Simulation summary

GGA-PBEsol predicts that In2AlNAs2 [I-4m2] has a computed band gap of 0.00 eV.

r²SCAN predicts that orthorhombic CePdIn4 [#63] (remark: doubtful) has a mean atomic volume of 23.8 A^3/atom.

PET-OMat-S (machine-learned potential) gives a neutral Hf vacancy in rhombohedral HfTaC2 [#166] (28-atom cell, μ_i = μ_i(pure element)) an E_f of 5.78 eV.

DFT-LDA predicts that a (10-10)-oriented rhombohedral Cs2InBiI6 surface [#148] (t_film = 7.7 Å) (remark: doubtful: it includes the strain energy of another functional's geometry) has a surface energy σ of 0.17 J/m2.

r²SCAN predicts that monoclinic Rb2CaZn2Se3S [#8] has a computed band gap of 2.31 eV.

TASK predicts that a thin (001)-oriented layer of In2HfO5 (around 11 Å in thickness, indices relative to the ordered structure's axes, outermost In exchanged for Sc) has a valence band maximum below the vacuum level of 5.39 eV.

r²SCAN predicts that a (0001)-oriented rhombohedral Nb2Mo3 surface [#166] (t_film = 9.2 Å) has a computed band gap of 0.00 eV.

GGA-PBEsol predicts that hexagonal Hf3RhCoCuAl3 [#174] (remark: doubtful: the average over energy may be far from the value at the Fermi level itself, and can even change the other way) has a mean density of states in a window of roughly ±0.4 eV centred on E_F of 0.420 states/eV per atom.